Formula & Space group & System & Functional & Remark & Result & measured \\
\hline
chalcopyrite MgSiP2 & I-42d & -0.5% uniaxial strain along [100] & HSE06 & - & calculated smallest direct gap 2.028 eV; hole mass (harmonic mean over directions) 0.358 m_e; median energy of the optical transitions 5.634 eV; energy relative to the unstrained cell 0.129 meV/atom; uniaxial stress, positive in tension -0.405 GPa & unstrained MgSiP2 (chalcopyrite, I-42d): band gap = 2.03 eV \\
tetragonal lanthanum silver titanium oxide (LaAgTiO4) & P4/nmm & - & B1WC & - & calculated smallest direct gap 3.005 eV & - \\
triclinic C14H12Cl6Si2 & P-1 & pressurized to 1 GPa & r2SCAN+D3(BJ) & doubtful: the cell isn't fully relaxed & calculated smallest direct gap 4.353 eV & - \\
orthorhombic ordered CdS0.75Te0.25 & Cmmm & - & M06-HF & - & calculated smallest direct gap 5.189 eV & - \\
monoclinic C3FN & P2_1/m & pressurized to 3 GPa & HSE06+D3 & - & calculated smallest direct gap 5.741 eV; hole mass (harmonic mean over directions) 2.832 m_e & - \\
monoclinic Al2Se3S2 & Cm & uniaxial [010] strain of +1% & r2SCAN0 & - & calculated smallest direct gap 3.877 eV & - \\
tetragonal calcium zirconium oxide (CaZrO3) & P4/mbm & - & r2SCAN & - & calculated smallest direct gap 3.822 eV & - \\
trigonal SiSb4Te7 & P-3m1 & biaxial ε∥ = +2.4%, (0001) plane & HSE12s & - & calculated smallest direct gap 0.376 eV & - \\
rhombohedral Ga4B3As7 & R3m & - & MS1 & - & calculated smallest direct gap 0.609 eV & - \\
Pb4SnS3Te2 & R3m & - & HSE06 & - & calculated smallest direct gap 0.745 eV & - \\
trigonal ordered Ga0.5Al0.5P0.25As0.75 & P3m1 & - & HISS & - & calculated smallest direct gap 2.284 eV & - \\
HfGe2SiO8 & Cmmm & - & LAK & - & calculated smallest direct gap 3.427 eV & - \\